Computed values

crystal	case	method	remark	adsorption energy of the reactant before it reacts (negative values mean binding) [eV]	reaction energy from separated reactants to separated products [eV]	reaction energy from separated reactants to separated products, best site found [eV]	pre-desorption reaction energy, from separated reactants to adsorbed products [eV]	desorption energy of the gaseous product [eV]
low-cristobalite SiO2(101) with 4.9 single silanol groups per square nanometre	reaction O-ZnCl* + Sb(SiMe3)3 → O-Zn(Sb(SiMe3)2)* + SiMe3Cl (ligand swap with a co-reactant; following O-H* + ZnCl2 → O-ZnCl* + HCl; the grafted Zn is bonded to one O and one OH of the surface), lateral cell area of 1.63 nm²	RPBE//r2SCAN+rVV10	not checked against measurements	-0.17	-0.23	-0.29	-0.06	-0.17